Calculated properties

Compound  Symmetry  System  Theory  Remark  Result  lab value
K5F3Cl2  No. 166  at 3 GPa  TPSS  -  calculated direct gap Eg,dir 5.787 eV  -
ordered Ga0.25Al0.75As  No. 38  +3% axial strain in the [100] direction  r²SCAN+D3(BJ)-ATM  without LO-TO splitting  highest-frequency Γ mode without LO–TO splitting 382 cm⁻¹  -
ordered W0.5Mo0.5Te2  -  two-dimensional crystal  HSE03  -  electron affinity (EA) 3.5 eV  -
Zn3GeSSe2Te  No. 6  -  rSCAN  doubtful: it includes the strain energy of another functional's geometry  formation energy from the elements -0.5 eV atom⁻¹  -
Ni2Co3Si10  No. 12  -  r²SCAN  -  formation energy from the elements -0.4 eV atom⁻¹  -
wurtzite AlSb  No. 186  -  MACE-MPA-0 (machine-learned potential)  -  Voigt–Reuss–Hill shear modulus 24.27 GPa; Young's modulus E in the Hill approximation 62.92 GPa; single-crystal elastic constant C11 85.85 GPa; single-crystal elastic constant C12 39.19 GPa; single-crystal elastic constant C13 30.78 GPa; single-crystal elastic constant C33 90.80 GPa  AlSb (F-43m): shear modulus = 33 GPa (polycrystal, 298 K); AlSb (zincblende, F-43m): Young's modulus = 79.4 GPa (isotropic polycrystal average)
GeSi2  C2/m  +3% biaxial strain in the (001) plane, other dimensions held  GGA-PBEsol  without LO-TO splitting  highest-frequency Γ mode without LO–TO splitting 464 cm⁻¹  -
Sr2Ca2As2O  Cmm2  +1% biaxial strain in the (100) plane  LAK  -  calculated direct gap Eg,dir 1.893 eV  -